First-principles data

| Formula | Space group | System | Theory | Remark | Result |
|---|---|---|---|---|---|
| gas-phase reaction SiCl2I2 → SiCl2 + I2 | - | - | r²SCAN+rVV10//PBE0-D3(BJ) | the same calculation in ωB97M-V missed its lab check on main-group barriers; the saddle lies below the separated products | activation enthalpy at 298 K (one step) 291.9 kJ/mol |
| CuAu-I ordered As₂GaIn | - | arsenic on the gallium site, an ordered alloy, in its lowest form at each charge | DFT-r2SCAN | not checked against measurements | relaxation volume (charge 0) 12.3 Å³; slope of the formation energy with tensile biaxial strain in the (001) plane (charge 0) -70 meV/%; slope of the formation energy with tensile strain under uniaxial stress along [100] of the tetragonal cell (charge 0) -35 meV/% |
| gas-phase dissociation CoCl2(OMe2) → CoCl2 + Me2O | - | - | ωB97M-V//ωB97X-D3(BJ) | not checked against measurements | bond dissociation energy at 0 K 0.87 eV |
| low quartz (O₂Si) | - | sulfur-on-oxygen substitution, net spin 0 μB at charge +2 and 1 μB at charge +1 | DFT-HSE06 | it has rearranged away from the named sites; the same atoms are lower as another defect; such values missed their lab check | relaxation energy (charge +1, from the geometry of charge +2) 3.65 eV |
| H₃PO₄ attack on a Si(OSiH₃)₂F-OSiH₃ cluster representing SiO₂ with Si–O bond rupture in aqueous medium | - | 3 further explicit waters, etchant at 1 mol/L, an alternative to the lowest path found, associative path | r²SCAN-D4/SMD//B3LYP-D4 | this method missed its lab check | Gibbs energy barrier at 25 °C (largest rise from the reactants or any minimum reached first) 52.9 kJ/mol |
| gaseous AlEt2 | - | name: diethylaluminium | ωB97M-V without VV10//ωB97X-D3(BJ) | not checked against measurements | mean static electronic polarizability 14.3 Å³ |
| amorphous HfO₂ with 6.7×10¹⁴ OH/cm² | - | reaction C3H7Cl2Si* + H2O → C3H8Cl2OSi + H* at a full inhibitor layer of trichloro(propyl)silane (bound by Si(nPr)Cl3 + H* → SiC3H7Cl2* + HCl; 2.5 per nm²), 1.19 nm² cell | optB88-vdW//r²SCAN+rVV10 | r2SCAN+rVV10 missed its lab check on layers' densities and losses; one patch of a glass that a learned potential made; other bonds change too | reaction energy (from the separated reactants to the adsorbed products) 0.51 eV; reaction energy (from the separated reactants to the separated products) 1.08 eV; desorption energy of the gaseous product 0.57 eV |
| C substituting for Si close to the interface between SiO₂ and 4H-SiC(11̄00) | - | 5.5 Å into the 4H-SiC from interface 1, at a site bonded to 4 C, Fermi level at the VBM of 4H-SiC, against graphite and Si | DFT-r2SCAN | one site in one model; not checked against measurements | formation energy (charge 0) 3.86 eV |
| a single Cu adatom on W(110) with Sn in a quarter of its top layer | - | - | r²SCAN+rVV10 | the added element's arrangement is assumed | distance to the nearest W atom (at the easiest hop's saddle) 2.39 Å; height above the clean surface's outermost atom (at the easiest hop's saddle) 1.68 Å; Bader charge (at the easiest hop's saddle) -0.11 e; magnitude of its Hirshfeld spin moment (at the easiest hop's saddle) 0.00 μB |
| a-In-Ga-Zn-O (In:Ga:Zn = 3:1:1) containing an O_i defect | - | at a site where it rests at charge 0 as a peroxide ion, with O bonded to Ga at 1.89 Å, In at 2.23 Å, and O bonded to Zn at 2.03 Å, In at 2.24 Å, Fermi level at the conduction band minimum, against ½O2 | DD-PBE0 | a learned potential made the glass; not checked against measurements, and a related check on crystals missed; a single hole may be bound too weakly; one site in one model | formation energy (charge -1) 0.38 eV |
| Cl at the (11-21)[1-100] symmetric tilt grain boundary in hcp Ru | - | substituting for Ru, 2.39 solute atoms per nm² | r²SCAN + Landauer transport | this method missed its lab check on pure metals' clean boundaries | specific resistance added to the clean boundary's 0.171 fΩ m²; specific resistance 0.567 fΩ m²; mean electron reflection probability 47.1 %; Landauer conductance per area 0.8297 ×10¹⁵ S/m² |
| Si-C bond-breaking step in wet etching of low-k SiCOH (modeled by the SiF₃-CH₃ cluster) by aqueous HF₂⁻ | - | 1 further explicit water, etchant at 1 mol/L, associative path | LC-ωPBE-D3(BJ)/SMD//B3LYP-D4 | this method missed its lab check; the change with temperature is unreliable; B3LYP-D4 and ωB97M-V disagree, so the saddle may be misplaced; with so few waters the separated reactants lie too high, so the etchant seems too reactive | log10 of the Eyring rate per bond in s⁻¹ (80 °C, 1 mol/L of etchant) -8.2 |
| amorphous Si3N4 with 4.3 NH2 and 4.3 NH per nm² | - | reaction [C2H3O2]* + RuCpEt(CO)2 → [C2H3O2]Ru(C5H5)Et(CO)* + CO (RuCpEt(CO)2 = dicarbonyl(cyclopentadienyl)(ethyl)ruthenium) at a full inhibitor layer of acetic acid (bound by AcOH + NH2* → C2H3O2* + NH3; 4.3 per nm²), less one molecule per cell,, 1.16 nm² cell, gas at 10 Pa | transition-state theory on rev-vdW-DF2//r²SCAN+rVV10 | not checked against measurements; an unconfirmed saddle; its edge-sharing tetrahedra may be unusually reactive; one patch of a glass that a learned potential made; the slab has a lower form; with estimated vibrations | log10 of the net rate per site in s⁻¹, ignoring competing reactions (150 °C) -25.0; log10 of the net rate per site in s⁻¹, ignoring competing reactions (250 °C) -20.8; log10 of the net rate per site in s⁻¹, ignoring competing reactions (350 °C) -17.9 |
| twofold-coordinated N with a dangling bond (bonded to two Si) near the Si₃N₄/Si(001) interface | - | 0.7 Å into the Si from interface 1 | HISS | one site in one model; the same calculation in HSE06 failed its lab check | transition level above valence band of Si (+1/-1) 0.16 eV |
| initially bare TiN(100), after adsorbing 1.4 O per nm² | - | reaction O(g) → O(surface), 0.71 nm² cell | RPBE//r²SCAN+rVV10 | not checked against measurements; a rebuilt layer, which a real surface needn't reach | mean reaction energy (from zero up to this coverage) -5.79 eV |
| pair of neutral Ca and Sn atoms in vacuum | - | lowest electronic state found, positive if the Sn end is positive | scalar-relativistic r²SCAN | - | dipole moment (0.25 Å apart) 1.98 D; dipole moment (0.3 Å apart) 3.58 D; dipole moment (0.35 Å apart) 2.07 D; dipole moment (0.4 Å apart) -3.09 D; dipole moment (0.45 Å apart) -3.41 D; dipole moment (0.5 Å apart) -3.45 D |
| HfO₂ on SiO₂/Si(110) | - | Si atom (bonded to 3 Si at 2.31 to 2.33 Å; 0.0 Å from the defect's centre; 0.6 Å into the Si from the Si/SiO2 interface at the channel's lower face) at a Si dangling bond (backed by three Si, a centre of the Pb family) (charge -1; 0.6 Å into the Si from the Si/SiO2 interface at the channel's lower face) in a stack | PBEsol ΔSCF on HSE06 geometries | atoms' shifts narrowly missed their lab check; one small model of the interface; the frozen core made Si's shifts 12% too large in test molecules | core-level Si 2p binding-energy shift (relative to the mean line inside the Si without the defect) -1.47 eV; initial-state part of the Si 2p shift (relative to the mean line inside the Si without the defect) -1.47 eV; final-state (screening) part of the Si 2p shift (relative to the mean line inside the Si without the defect) 0.00 eV |
| As• defect bonded to one each of Al, Ga and In near the Al₂O₃/In₀.₅Ga₀.₅As(001) (As-terminated) interface | - | 1.1 Å into the In0.5Ga0.5As from interface 1, the upper As-terminated (001) face of In0.5Ga0.5As against Al2O3, total charge 0, reaction: among the atoms of As• + H2O, a step that breaks O-H and forms As-H | r²SCAN+rVV10 | one path at one site in one model; may include a change elsewhere in the stack; not checked against measurements | energy of the initial state relative to the neutral dangling bond alone and H2O in the gas -0.79 eV |
| cluster of 3 W atoms on a 4H-SiC(0001) surface whose top-layer Si atoms are each terminated by a single H | - | lowest form found, including any reaction with the surface | r²SCAN+rVV10 | it reacts with the surface, and a lower structure may well be missing | shortest W-W distance within the cluster 2.29 Å; shortest distance to a surface H atom 1.73 Å; net Bader charge on the cluster 1.75 e; net Hirshfeld spin moment on the cluster 0.0 μB; adhesion energy against the free cluster frozen in this shape (positive if bound) 6.66 eV |
| aqueous cleavage of the Al-O bond of Al(OH)2(H2O)-OSi(OH)3 (a cluster model of a silicate of Al) by acid hydrolysis with H3O⁺ | - | 3 further explicit waters, etchant at 1 mol/L, hydrolysis | ωB97M-V/SMD//B3LYP-D4 | this method missed its lab check; the metal has fewer neighbors than in many solids, so may react far more easily than its film; the metal may hold too few waters; ωB97M-V's barriers on metals are below measured ones; forms with a further bridge, which can be much lower, were left out | Gibbs energy barrier at 25 °C (largest rise from the reactants or any minimum reached first) 40.7 kJ/mol; log10 of the Eyring rate per bond in s⁻¹ (25 °C, 1 mol/L of etchant) 5.7 |
| amorphous 10:1:1 indium-gallium-zinc oxide | - | O atom (bonded to 3 In and 1 Zn; 2.83 Å from the defect) at an O vacancy (charge +2; the missing O was bonded to 2 In and 1 Zn; nearest metals In at 2.1 Å, Zn at 2.2 Å, In at 2.6 Å, In at 3.3 Å and In at 3.4 Å) | DFT-r2SCAN | not checked against measurements; a learned potential made the glass; without the cell's charged background, about 0.2 eV higher per unit of positive charge; with the core hole its sign may differ | initial-state O 1s binding-energy shift (relative to its element's mean in the defect-free film) -0.05 eV; initial-state O 1s binding-energy shift (relative to the same atom without the defect) 0.39 eV |
| Si₃N₄/Al₀.₂₅Ga₀.₇₅N system (polar Al₀.₂₅Ga₀.₇₅N orientations) | - | N atom (bonded to 4 Ga at 1.94 to 1.96 Å; 5.9 Å into the Al0.25Ga0.75N from the interface at the N face (000-1) of Al0.25Ga0.75N) in a stack | r²SCAN ΔSCF on HSE06 geometries | atoms' shifts narrowly missed their lab check; one small model of the interface | core-level N 1s binding-energy shift (relative to the mean line inside the Al0.25Ga0.75N) 0.09 eV |
| Cu monomer on bare GaN(101̄0) | - | - | transition-state theory on rev-vdW-DF2 with r²SCAN+rVV10's prefactor | the same calculation in r2SCAN+rVV10 missed its lab check on barriers | rate per path of hopping in the easiest direction (25 °C) 9800 s⁻¹; rate per path of hopping in the easiest direction (100 °C) 570000 s⁻¹; rate per path of hopping in the easiest direction (250 °C) 5.8e+07 s⁻¹; rate per path of hopping in the easiest direction (400 °C) 7.5e+08 s⁻¹ |
| β-Ga₂O₃ film (C2/m phase, (001) orientation, free-standing, 6 cation layers) | - | indexed on a 12.2 × 3.0 × 5.8 Å cell, 2×1 cell, with 1 NH3 taken up on each face per 37 Å² cell | r²SCAN+rVV10 | the same calculation in HSE06 missed its lab check; sensitive to the arrangement of H; the k-mesh can miss a band edge | ionisation energy (from the bulk band edge, mean of both faces) 6.70 eV |
| NiAl | Pm-3m | cleavage on the (111) plane, cut between atomic planes 0.83 Å apart, with Ni outermost on one side and Al on the other | DFT-r2SCAN | - | traction (at a rigid opening of 0.15 Å) 15.5 GPa; traction (at a rigid opening of 0.3 Å) 24.2 GPa; traction (at a rigid opening of 0.45 Å) 28.1 GPa; traction (at a rigid opening of 0.6 Å) 29.6 GPa; traction (at a rigid opening of 0.8 Å) 28.2 GPa; traction (at a rigid opening of 1.05 Å) 24.6 GPa |
| gas-phase ion-pair dissociation e⁻ + C₂F₅I → C₂F₅⁺ + I⁻ + e⁻ | - | parent molecule: pentafluoroiodoethane | CCSD(T)//ωB97X-D3(BJ) | not checked against measurements | thermochemical threshold energy at 0 K 8.53 eV |
| an adlayer of HfCp on Si-terminated HfSi(210) (axes b < c < a) | - | 1.07 nm² cell | rev-vdW-DF2 | not checked against measurements; lies above a mixture of thinner and denser layers in rev-vdW-DF2 | mean formation energy per adsorbate (1.9 per nm², against Hf(s), CH4(g) and H2(g)) 4.35 eV |
| Si* + MoI₄* → SiI* + MoI₃* on Si-terminated Mo₅Si₃(110) | - | - | harmonic transition-state theory on optB88-vdW//rev-vdW-DF2 | the same calculation in rev-vdW-DF2 missed its lab check on barriers | log10 of the forward rate constant in s⁻¹ (200 °C, per site at unit coverages) 8.4; log10 of the forward rate constant in s⁻¹ (300 °C, per site at unit coverages) 9.2; log10 of the forward rate constant in s⁻¹ (400 °C, per site at unit coverages) 9.8; log10 of the backward rate constant in s⁻¹ (300 °C, per site at unit coverages) -7.0 |
| amorphous In-Ga-Zn oxide (In:Ga:Zn = 1:3:6) | - | O atom (neighbours Zn at 1.92 Å (which has 3 O), Ga at 1.95 Å (3 O), Zn at 2.03 Å (4 O), In at 2.33 Å (6 O); 2.22 Å from the defect) at an O vacancy holding one H (charge -1; as H on metal; the missing O was bonded to 2 In, 1 Ga and 1 Zn; nearest metals In at 2.0 Å, Zn at 2.0 Å, Ga at 2.5 Å, In at 2.6 Å and Zn at 3.1 Å) | HSE06 on r²SCAN geometries | such values missed their lab check; a learned potential made the glass; the structure isn't a minimum in HSE06; metals trap two of the electrons, and in HSE06 such forms are almost never as stable as charge +1; includes a lasting rearrangement of the glass | quadrupole coupling C_Q of ¹⁷O -1.10 MHz; field-gradient asymmetry η 0.73 |
| amorphous 3:2:1 indium-gallium-zinc oxide | - | In atom (neighbours O at 2.09, 2.18, 2.22, 2.22, 2.22 and 2.41 Å; nearest metal Ga at 3.26 Å; 6.27 Å from the defect) at an O vacancy holding one H (charge 0; as H on metal; the missing O was bonded to 1 In, 1 Ga and 1 Zn; nearest metals Zn at 1.9 Å, Ga at 1.9 Å, In at 2.2 Å, Ga at 3.3 Å and Ga at 3.8 Å) | LAK on r²SCAN geometries | not checked against measurements; a learned potential made the glass; the isotropic part lacks core polarization; this form is never the stable one in HSE06 | isotropic ¹¹⁵In hyperfine coupling 89.0 MHz; principal ¹¹⁵In hyperfine value (smallest in size) 86.0 MHz; principal ¹¹⁵In hyperfine value (middle in size) 86.0 MHz; principal ¹¹⁵In hyperfine value (largest in size) 96.0 MHz |
| tetragonal P42/nmc ZrO₂ with Yb substituting 6.25% of the cation sites and charge-compensating vacancies on 1.56% of the O sites | - | stress-free, one quasi-random Zr30Yb2O63 cell | r²SCAN+rVV10 | this method missed its lab check | mean static permittivity (at fixed strain) 40.7; lowest principal static permittivity (at fixed strain) 20.5; middle principal static permittivity (at fixed strain) 50.3; highest principal static permittivity (at fixed strain) 51.3 |
| reaction HBr* → Br* + H* on Mo/N-terminated β-Mo2N(001) | - | - | rev-vdW-DF2 | this method missed its lab check; the saddle is mainly another motion than the bond's breaking | activation barrier from the adsorbed reactant 0.03 eV; energy of the transition state relative to the gas-phase reactant -0.53 eV |